Simulation summary

bare Ru(0001), reaction Ru(tmm)(CO)3 → C7H5O3Ru* + H* (by C-H scission; Ru(tmm)(CO)3 = tricarbonyl(trimethylenemethane)ruthenium) at a full inhibitor layer of butyltrihydroxysilane (bound by Si(nBu)(OH)3 → SiC4H11O3* + ½ H2; 5.1 per nm²), 1.57 nm² cell by optB88-vdW//r2SCAN+rVV10 (remark: not checked against measurements; from a constrained structure, not a true saddle; the inhibitors move aside, over an unknown barrier) -> transition-state energy (relative to the separated reactants) 3.82 eV, activation barrier (from the adsorbed state) 4.36 eV, shift of the transition-state energy by the inhibitor (inhibited less uninhibited surface, each at its best site) 6.55 eV
clean (110) facet of W, reaction [C4H9S]* + LaCp3 → C5H5* + [C4H9S]La(C5H5)2 (LaCp3 = tris(cyclopentadienyl)lanthanum) at a full inhibitor layer of butanethiol (bound by BuSH → C4H9S* + ½ H2; 6.1 per nm²), less one molecule per cell,, 1.48 nm² of surface per supercell by rev-vdW-DF2//r2SCAN+rVV10 (remark: not checked against measurements; from a constrained structure, not a true saddle; the reference layer relaxed to a lower form) -> transition-state energy (relative to the separated reactants) 4.18 eV, activation barrier (from the adsorbed state) 4.88 eV
amorphous SiO2 with 4.1 OH per nm², reaction Mo(MeCp)(CO)2(NO) → Mo(MeCp)(CO)(NO)* + CO (Mo(MeCp)(CO)2(NO) = dicarbonyl(methylcyclopentadienyl)(nitrosyl)molybdenum) at a full inhibitor layer of bis(dimethylamino)dimethylsilane (bound by SiMe2(NMe2)2 + H* → SiC4H12N* + C2H7N; 2.1 per nm²), less one molecule per cell,, 1.45 nm² cell by HSE06-D3(BJ)//r2SCAN+rVV10 (remark: not checked against measurements; one patch of a glass that a learned potential made; the reference layer relaxed to a lower form; the slab has a lower form) -> transition-state energy (relative to the separated reactants) 1.29 eV, activation barrier (from the adsorbed state) 2.14 eV, shift of the transition-state energy by the inhibitor (inhibited less uninhibited surface, each at its best site) 0.51 eV, reaction energy (from the separated reactants to the adsorbed products) 1.21 eV, reaction energy (from the separated reactants to the separated products) 1.17 eV
amorphous HfO2 with 6.7 OH per nm², reaction [C7H5O2]* + HfCl4 → Cl* + [C7H5O2]HfCl3* at a full inhibitor layer of benzoic acid (bound by PhCOOH + OH* → C7H5O2* + H2O; 5.0 per nm²), less one molecule per cell,, 1.19 nm² cell by rev-vdW-DF2//r2SCAN+rVV10 (remark: not checked against measurements; an unconfirmed saddle; one patch of a glass that a learned potential made) -> transition-state energy (relative to the separated reactants) 0.24 eV, activation barrier (from the adsorbed state) 0.65 eV
amorphous Si3N4 with 4.3 NH2 and 4.3 NH per nm², reaction N-H* + Hf(NMe2)4 → N-Hf(NMe2)3* + HNMe2 (Hf(NMe2)4 = tetrakis(dimethylamido)hafnium) at a full inhibitor layer of benzoic acid (bound by PhCOOH + NH2* → C7H5O2* + NH3; 4.3 per nm²), 1.16 nm² cell by r2SCAN+rVV10 (remark: not checked against measurements; from a constrained structure, not a true saddle; its edge-sharing tetrahedra may be unusually reactive; one patch of a glass that a learned potential made; the slab has a lower form) -> transition-state energy (relative to the separated reactants) 7.22 eV, activation barrier (from the adsorbed state) 7.98 eV, shift of the transition-state energy by the inhibitor (inhibited less uninhibited surface, each at its best site) 8.13 eV
clean (110) facet of Mo, reaction C4H10O3P* + H2 → BuPO3H2 + H* at a full inhibitor layer of butylphosphonic acid (bound by BuPO3H2 → PC4H10O3* + ½ H2; 5.9 per nm²), 1.54 nm² of surface per supercell by r2SCAN+rVV10 (remark: this method missed its lab check on layers' densities and losses; a higher saddle may lie on the way; a lower path may exist; other bonds change too) -> transition-state energy (relative to the separated reactants) 1.08 eV, largest barrier from a minimum on the path itself 1.59 eV
disordered RuO2 layer on Ru(0001), with 3.8 OH per nm² (a model of ruthenium's native oxide), reaction O-H* + MoO2Br2 → O-MoOBr2(OH)*, 1.57 nm² of surface per supercell by optB88-vdW//r2SCAN+rVV10 (remark: r2SCAN+rVV10 missed its lab check on barriers; a structure isn't fully relaxed; its electronic state is in doubt; one patch of a glass that a learned potential made; other bonds change too) -> transition-state energy (relative to the separated reactants) -0.92 eV
amorphous Al2O3 slab terminated by 7.2 F per nm², reaction F* + Hf(NEtMe)4 → NEtMe* + HfF(NEtMe)3 (Hf(NEtMe)4 = tetrakis(ethylmethylamido)hafnium), 2.22 nm² of surface per supercell by rev-vdW-DF2//r2SCAN+rVV10 (remark: r2SCAN+rVV10 missed its lab check on barriers; a lower path may exist; one patch of a glass that a learned potential made; the saddle may be that of another motion; the slab has a lower form) -> transition-state energy (relative to the separated reactants) -0.12 eV
bare Cu(111), reaction [C6H6N]* + Si2Cl6 → Cl* + [C6H6N]Si(SiCl3)Cl2 at a full inhibitor layer of aniline (bound by aniline → C6H6N* + ½ H2; 5.4 per nm²), less one molecule per cell,, 1.48 nm² cell by optB88-vdW//r2SCAN+rVV10 (remark: not checked against measurements; a higher saddle may lie on the way; a lower path may exist; from a constrained structure, not a true saddle; the top may be a constrained point on the way into the layer) -> transition-state energy (relative to the separated reactants) 2.11 eV
bare TiC(100), reaction Ru(tmm)(CO)3 → Ru(tmm)(CO)2* + CO* (Ru(tmm)(CO)3 = tricarbonyl(trimethylenemethane)ruthenium) at a full inhibitor layer of butanethiol (bound by BuSH → C4H9S* + H*; 2.5 per nm²), less one molecule per cell,, 1.21 nm² cell by optB88-vdW//r2SCAN+rVV10 (remark: not checked against measurements) -> transition-state energy (relative to the separated reactants) -0.54 eV, activation barrier (from the adsorbed state) 0.96 eV, shift of the transition-state energy by the inhibitor (inhibited less uninhibited surface, each at its best site) -0.08 eV, reaction energy (from the separated reactants to the adsorbed products) -0.53 eV
bare TiN(100), reaction Ru(EtCp)2 → C14H17Ru* + H* (by C-H scission, on the surface's metal atoms; Ru(EtCp)2 = bis(ethylcyclopentadienyl)ruthenium) at a full inhibitor layer of 1-octanethiol (bound by OctSH → C8H17S* + ½ H2; 5.6 per nm²), 1.78 nm² cell by r2SCAN+rVV10 (remark: not checked against measurements; from a constrained structure, not a true saddle) -> transition-state energy (relative to the separated reactants) 6.59 eV, shift of the transition-state energy by the inhibitor (inhibited less uninhibited surface, each at its best site) 6.27 eV
hydroxylated wurtzite ZnO(0001), with 5.6 bridging OH per nm², reaction [C4H9S]* + Hf(NMe2)4 → NMe2* + [C4H9S]Hf(NMe2)3 (Hf(NMe2)4 = tetrakis(dimethylamido)hafnium) at a full inhibitor layer of butanethiol (bound by BuSH + OH* → C4H9S* + H2O; 5.5 per nm²), 1.44 nm² cell by optB88-vdW//r2SCAN+rVV10 (remark: not checked against measurements; from a constrained structure, not a true saddle; the polar slab has an unscreened field) -> transition-state energy (relative to the separated reactants) 6.53 eV, activation barrier (from the adsorbed state) 7.29 eV
Si(100)-(2×1):NH2,H (one pair per dimer, NH2 confined to one side of the dimer row), reaction MoCl5 → MoCl5* (in which the surface's Si-Si bond parts), 1.18 nm² of surface per supercell by HSE06-D3(BJ)//r2SCAN+rVV10 (remark: r2SCAN+rVV10 missed its lab check on barriers; its electronic state is in doubt) -> transition-state energy (relative to the separated reactants) -0.96 eV
hydroxylated hexagonal La2O3(0001), with 10.0 OH per nm², reaction O-H* + Hf(NMe2)4 → O-Hf(NMe2)3* + HNMe2 (Hf(NMe2)4 = tetrakis(dimethylamido)hafnium) at a full inhibitor layer of butanethiol (bound by BuSH + OH* → C4H9S* + H2O; 5.8 per nm²), less one molecule per cell,, 1.20 nm² cell by optB88-vdW//r2SCAN+rVV10 (remark: not checked against measurements; from a constrained structure, not a true saddle; the slab has a lower form; the surface has many forms, and lower ones may exist) -> transition-state energy (relative to the separated reactants) 4.43 eV, activation barrier (from the adsorbed state) 5.44 eV, shift of the transition-state energy by the inhibitor (inhibited less uninhibited surface, each at its best site) 6.03 eV